First-principles data

## an extra Sr atom in hydrogenated amorphous silicon carbonitride (SiCN:H) with 39% H, charge 0, mean over cells' lowest sites
HSE06 on r2SCAN geometries results
remark: not checked against measurements; the glass is a bond-switching model
insertion energy relative to an isolated Sr atom: -2.25 eV

## hydrogenated amorphous carbon (a-C:H) with 36% H (modelled as C96H54), one Ne atom, at one cell's lowest site, centred 2.42 Å from the nearest atom of the undisturbed glass, closest contact Ne to H 2.48 Å
PBE0-D3(BJ) on r2SCAN+rVV10 geometries results
remark: not checked against measurements; the glass is a bond-switching model
gas insertion energy E_ins (w.r.t. the free gas, negative for binding): -0.04 eV

## Ti5Si3 in P6_3/mcm, Ag at the Ti position (AgTi), the lowest of the inequivalent sites
DFT-r2SCAN results
remark: not checked against measurements
solution energy of Ag relative to bulk Ag and bulk Ti: 2.04 eV

## AlN glass, one Ar atom, at one cell's lowest site, centred 1.45 Å from the nearest atom of the undisturbed glass, closest contact Ar to Al 2.47 Å
PBE0-D3(BJ) on r2SCAN+rVV10 geometries results
remark: not checked against measurements; a learned potential made the glass; bonds of the glass change; counted from a lower form of the glass
gas insertion energy E_ins (w.r.t. the free gas, negative for binding): 2.54 eV

## CuAl2 in I4/mcm, Ge on Cu's site, rich limits set by the pure elements or spontaneous vacancies, ignoring other compounds
PBEsol on r2SCAN geometries results
remark: not checked against measurements
defect formation energy of dissolved Ge, Cu-rich chemical potentials, bulk Ge reference: 1.01 eV
defect formation energy of dissolved Ge, Al-rich chemical potentials, bulk Ge reference: 0.48 eV

## Re_i in amorphous TaN, relaxed from the largest voids, mean over sites
PBEsol on r2SCAN geometries results
remark: not checked against measurements; a learned potential made the glass; the glass settled further at some sites
heat of solution relative to bulk Re: 1.03 eV

## Ir in Fm-3m, substitutional Li (LiIr)
PBEsol on r2SCAN geometries results
remark: not checked against measurements
heat of solution of Li from bulk lithium: -0.31 eV

## TiC in Fm-3m, Si at the C position (SiC)
optB86b-vdW on r2SCAN geometries results
remark: not checked against measurements
solution energy of Si relative to bulk Si and diamond: 3.28 eV

## Ir_i in amorphous Zr41Si11N48, relaxed from the largest voids, mean over sites
RPBE on r2SCAN geometries results
remark: not checked against measurements; a learned potential made the glass
heat of solution relative to bulk Ir: 0.02 eV

## RuAl in Pm-3m, P interstitial defect (P(i)), most stable site, P next to 2 Al and 4 Ru, P taken from PH3 with release of H2
RPBE on rescaled r2SCAN geometries results
remark: not checked against measurements
solution energy without ZPE correction: 2.81 eV
solution energy with zero-point vibrational energy (ZPVE) evaluated at the r2SCAN level: 2.67 eV

## CoSi2 in Fm-3m, Mg on Si's site
PBEsol on r2SCAN geometries results
remark: not checked against measurements
solution energy of Mg relative to bulk Mg and bulk Si: 1.69 eV

## MoN in Pnma, Cu at the N position (CuN)
RPBE on r2SCAN geometries results
remark: not checked against measurements; the perfect host can distort, which makes this less sure
dissolution energy of Cu with bulk Cu and N2 as reference states: 4.03 eV

## TaN in P-6m2, Cu on Ta's site, rich limits set by the pure elements or spontaneous vacancies, ignoring other compounds
optB86b-vdW on r2SCAN geometries results
remark: not checked against measurements
defect formation energy of dissolved Cu, Ta-rich chemical potentials, bulk Cu reference: 4.00 eV
defect formation energy of dissolved Cu, N-rich chemical potentials, bulk Cu reference: 1.33 eV

## NiAl in Pm-3m, B trapped at a vacancy of Al, B next to 8 Ni and 6 Al, including the vacancy's formation, B taken from α-rhombohedral B, removed Al referred to the pure element
PBEsol on rescaled r2SCAN geometries results
remark: not checked against measurements
solution energy without ZPE correction: 2.12 eV

## an extra In atom in amorphous Si4O5N2, charge +3, Fermi level at mid-gap, mean over cells' lowest sites
PBEsol on r2SCAN geometries results
remark: not checked against measurements; a learned potential made the glass
heat of solution relative to bulk In: 5.78 eV
insertion energy relative to an isolated In atom: 3.06 eV

## TiAlN2 in I41/amd, Li on Ti's site, an ordered alloy
DFT-r2SCAN results
remark: not checked against measurements
solution energy of Li relative to bulk Li and bulk Ti: 0.77 eV

## IrSi in Pnma, one H atom captured by the Ir monovacancy, H next to 1 Ir and 1 Si, including the vacancy's formation, H taken from H2 gas, removed Ir referred to the pure element
DFT-r2SCAN results
remark: not checked against measurements
solution energy without ZPE correction: 1.75 eV
ZPE-corrected solution energy: 1.81 eV

## added Rb atom in organosilicate glass (SiCOH), methyl-to-silicon ratio 2:3, charge +1, Fermi level at mid-gap, mean over cells' lowest sites
PBEsol on r2SCAN geometries results
remark: not checked against measurements; the glass is a bond-switching model
heat of solution relative to bulk Rb: -1.85 eV
insertion energy relative to an isolated Rb atom: -2.68 eV

## V2N in P-31m, Ru at the vanadium position (Ru(V)), rich limits set by the pure elements or spontaneous vacancies, ignoring other compounds
PBEsol on r2SCAN geometries results
remark: not checked against measurements
defect formation energy of dissolved Ru, V-rich chemical potentials, bulk Ru reference: 2.06 eV
defect formation energy of dissolved Ru, N-rich chemical potentials, bulk Ru reference: 0.37 eV

## an extra Ge atom in amorphous Ti42C17N41, relaxed from the largest voids, mean over sites
DFT-r2SCAN results
remark: not checked against measurements; a learned potential made the glass
heat of solution relative to bulk Ge: 1.35 eV

## a-SiO2 with OH:Si = 1:6 (Si36O75H6 cell), one H2O molecule, at one cell's lowest site, centred 1.99 Å from the nearest atom of the undisturbed glass, closest contact O to H 1.74 Å
r2SCAN+rVV10 results
remark: not checked against measurements; the glass is a bond-switching model
gas insertion energy E_ins (w.r.t. the free gas, negative for binding): -0.79 eV
zero-point vibrational energy (ZPVE) correction to the solution energy: 0.12 eV

## La_i in amorphous Al2SiO5, charge +1, Fermi level at mid-gap, mean over cells' lowest sites
DFT-r2SCAN results
remark: not checked against measurements; a learned potential made the glass
heat of solution relative to bulk La: -2.08 eV
insertion energy relative to an isolated La atom: -6.01 eV

## Ta2C in P-3m1, Ru interstitial defect (Ru(i))
optB86b-vdW on r2SCAN geometries results
remark: not checked against measurements; a lower, disordered structure isn't counted
heat of solution of Ru from bulk ruthenium: 6.30 eV

## one Ir atom dissolved in the fluorosilicate dielectric (SiOF) with 7% F, charge -1, Fermi level at mid-gap, mean over cells' lowest sites
DD-PBE0 on r2SCAN geometries results
remark: not checked against measurements; the glass is a bond-switching model
insertion energy relative to an isolated Ir atom: 1.13 eV

## Ru_i in amorphous Zn2SiO4, charge 0, mean over cells' lowest sites
r2SCAN+rVV10 on r2SCAN geometries results
remark: not checked against measurements; a learned potential made the glass
heat of solution relative to bulk Ru: 2.95 eV
insertion energy relative to an isolated Ru atom: -3.73 eV

## Al3Sc in Pm-3m, W on Al's site, rich limits set by the pure elements or spontaneous vacancies, ignoring other compounds
PBEsol on r2SCAN geometries results
remark: not checked against measurements
defect formation energy of dissolved W, Al-rich chemical potentials, bulk W reference: 1.36 eV
defect formation energy of dissolved W, Sc-rich chemical potentials, bulk W reference: 0.73 eV

## Cu in Fm-3m, I interstitial defect (I(i)), most stable site, I takes a site of Cu and pushes that atom out, I next to 13 Cu, host Cu displaced off the lattice sites, I taken from I2 gas
RPBE on rescaled r2SCAN geometries results
remark: not checked against measurements; the small cell strains the interstitial, raising its energy
solution energy without ZPE correction: 5.66 eV
solution energy with zero-point vibrational energy (ZPVE) evaluated at the r2SCAN level: 5.68 eV

## Ru2Al3 in I4/mmm, one O atom captured by the Ru monovacancy, O next to 5 Al, including the vacancy's formation, O taken from H2O with release of H2, removed Ru referred to the pure element
RPBE on rescaled r2SCAN geometries results
remark: not checked against measurements
solution energy without ZPE correction: 1.48 eV
solution energy with zero-point vibrational energy (ZPVE) evaluated at the r2SCAN level: 1.26 eV

## interstitial metal atom, Co, in a-SiN:H with hydrogen concentration of 20 at.%, charge 0, mean over cells' lowest sites
DFT-r2SCAN results
remark: not checked against measurements; the glass is a bond-switching model; the glass settled further in some cells
heat of solution relative to bulk Co: 1.66 eV
insertion energy relative to an isolated Co atom: -2.96 eV

## SiOCN glass (H atomic fraction 11%, model stoichiometry Si40O40N18C10H14), one Kr atom, at one cell's lowest site, centred 2.85 Å from the nearest atom of the undisturbed glass, closest contact Kr to H 2.85 Å
r2SCAN+rVV10 results
remark: not checked against measurements; the glass is a bond-switching model
gas insertion energy E_ins (w.r.t. the free gas, negative for binding): -0.28 eV
zero-point vibrational energy (ZPVE) correction to the solution energy: 0.01 eV

## MoP in P-6m2, Co on P's site
PBEsol on r2SCAN geometries results
remark: not checked against measurements
solution energy of Co relative to bulk Co and bulk P: 3.23 eV

## Ta4N3 in I4/mmm, Ru at the N position (RuN), an ordered alloy, the lowest of the inequivalent sites
optB86b-vdW on r2SCAN geometries results
remark: not checked against measurements
dissolution energy of Ru with bulk Ru and N2 as reference states: 7.80 eV